DFT results

compound & space group & system & method & remark & formation enthalpy [eV] \\
\hline
Hf6C5 & R-3m & neutral point defect Hf_i, C-rich limit, 33-atom supercell & DFT (r2SCAN) & - & 5.20 \\
AlRh2Ti & I4/mmm & neutral point defect Ti_Al, 32-atom supercell, referenced to the pure elements & DFT (PBEsol) & - & 1.22 \\
Ga3PAs2 & P3m1 & neutral point defect V_Ga (site 4 of 6), 36-atom supercell, referenced to the pure elements & DFT (LDA) & doubtful: it includes the strain energy of another functional's geometry & 3.20 \\
Ir2InO6 & P-31m & neutral He interstitial, 27-atom cell, from the pure elements & DFT (r2SCAN) & - & 1.24 \\
Ru2LaSrSi2 & P4mm & neutral point defect V_La, 24-atom supercell, referenced to the pure elements & WC & doubtful: it includes the strain energy of another functional's geometry & 2.82 \\
HgCu2GeSe2Te2 & Fmm2 & neutral point defect V_Ge, 32-atom supercell, referenced to the pure elements & DFT (PBEsol) & - & 1.58 \\
RhB & P63/mmc & neutral point defect V_B, B-rich limit, 32-atom supercell & DFT (r2SCAN) & - & 0.63 \\
Al2B4PAs5 & Cm & neutral As vacancy (site 4 of 5), 36-atom cell, from the pure elements & vdW-DF3-opt2 & - & 2.20 \\
SnIn4O8 & C2/m & neutral point defect V_O (next to 4 In), 26-atom supercell, referenced to the pure elements & hybrid DFT (HSE06) & doubtful: it includes the strain energy of another functional's geometry & 3.73 \\
vacancy-ordered double perovskite ZrRb2Cl6 & Fm-3m & neutral point defect V_Rb, 36-atom supercell, referenced to the pure elements & DFT (PBEsol) & - & 5.33 \\
Mo5W6Nb & Immm & neutral point defect H_i, 24-atom supercell, referenced to the pure elements & AM05 & doubtful: it includes the strain energy of another functional's geometry & 0.32 \\
Nb3Cr & Fm-3m & neutral Nb-on-Cr antisite, 32-atom cell, Nb-rich & DFT (PBEsol) & - & 0.18 \\
TiBaN2 & P4/nmm & neutral point defect V_Ti, 32-atom supercell, referenced to the pure elements & mBEEF & doubtful: it includes the strain energy of another functional's geometry & 10.03 \\
InGaP2 & P-4m2 & neutral P-on-In antisite (site 1 of 2), 32-atom cell, from the pure elements & DFT (LDA) & doubtful: it includes the strain energy of another functional's geometry & 2.12 \\
Al3GaPd4 & R3 & neutral point defect V_Ga, 32-atom supercell, referenced to the pure elements & r²SCAN-L & doubtful: it includes the strain energy of another functional's geometry & 1.86 \\
Al2Ga3ScN6 & P-4m2 & neutral point defect Ga_Al, 48-atom supercell, referenced to the pure elements & BEEF-vdW & doubtful: it includes the strain energy of another functional's geometry & 1.98 \\